First-principles data

We ran r2SCAN+U on Ag3UCl2F6 (space group C2/m, monoclinic) and found that its electron density of states mass is 39 m_e, its effective density of conduction states at 300 K is 6e+21 per cm³, its distance to the next conduction band of its spin is 0.00 eV, its distance to the conduction bottom of the other spin is 0.06 eV, its hole mass is 2.2 m_e and its hole density of states mass is 2.6 m_e.
We ran r2SCAN meta-GGA on Ir4PtAl5 (space group P4/mmm) and found that its interband ε2 (3 eV) is 9.0 and its interband ε2 (5 eV) is 7.6.
When Zr2Co3Ni4 (space group Fmmm, orthorhombic) is calculated with r2SCAN meta-GGA, the net moment is 0.5 μB/atom.
We ran r2SCAN+rVV10 on Cs3Ag3Ta2S8 (space group C2, monoclinic) and found that its electrons per atom (filled shells, Cs 5p) is 6.0, its band centre from the valence band top (filled shells, Cs 5p) is -7.86 eV, its electrons per atom (filled shells, Ag 4d) is 9.7, its band centre from the valence band top (filled shells, Ag 4d) is -3.51 eV, its electrons per atom (filled shells, Ta 5d) is 3.8 and its electrons per atom (filled shells, S 3p) is 4.7.
When Rb12KO7 (space group R-3, rhombohedral) is calculated with r2SCAN+rVV10, the mean Bader basin volume (Rb) is 31.4 Å³, the mean Bader basin volume (K) is 22.0 Å³ and the mean Bader basin volume (O) is 23.2 Å³.
When Zr2Rh3Zn (space group P-3m1, trigonal) is calculated with r2SCAN meta-GGA, the theoretical band gap is 0.0 eV.
When Tm2GeI2 (space group R-3m, rhombohedral) is calculated with r2SCAN+rVV10, the mean Bader basin volume (Tm) is 16.4 Å³, the mean Bader basin volume (Ge) is 33.0 Å³ and the mean Bader basin volume (I) is 44.8 Å³.
When K2Pd(OH)6 (space group R-3, rhombohedral) is calculated with r2SCAN meta-GGA, the shear modulus is 18.1 GPa, the Young's modulus is 47.0 GPa, the Poisson ratio is 0.30, the density is 3.20 g/cm³, the hydrostatic bulk modulus is 38.5 GPa and the universal anisotropy index is 1.3. In experiments on it, the density is 3.18 g/cm³ (X-ray density, X-ray diffraction).